First-principles data

| Crystal | Space group | System | Method | Mean isomer shift δ with respect to InSb [mm/s] |
|---|---|---|---|---|
| La2NiIr3Sb4 | P-4m2 | 121Sb Mössbauer spectrum | DFT-r2SCAN | 2.22 |
| rhombohedral CdAl4Sb4S | R3m | Mössbauer signal from 121Sb nuclei | r2SCAN+rVV10 | 1.49 |